Simulation summary

Task: estimate the GGA-PBEsol result for an atomically thin sheet of ordered GeSe0.5S0.5 (remark: doubtful: it includes the strain energy of another functional's geometry).
Answer: energy of mixing from GeSe and GeS as such sheets 5.236 meV/atom